Compound, Space group, System, Method, Remark, Highest Γ-point phonon frequency [cm^-1]
C15 Cr2Zr, -, -, GGA-PBEsol, without LO-TO splitting, 349
rhombohedral TaSrN2, R-3m, at the lattice parameters of CaTaN2, HSE, without LO-TO splitting, 682